Simulation summary

Crystal & Symmetry & Theory & Isomer shift of ¹¹⁹Sn [mm/s] \\
\hline
SnBa$_4$S$_5$ & No. 87 & r2SCAN+rVV10, calibrated & 3.97 \\